At the LDA on r2SCAN+rVV10 geometries level, a freestanding (100)-oriented antipolar Pbca Hf0.5Zr0.5O2 thin film with a thickness of 6 cation layers (indices based on a 10.0 × 5.2 × 5.1 Å unit cell, alternating Hf/Zr layers, 1 NH substituted for O per 27 Å² on each side) (remark: not checked against measurements; the bare film is only metastable) shows an energy change from the bare film (per O replaced by NH, taking up NH3 and giving off H2O, negative if favorable) of 1.383 eV.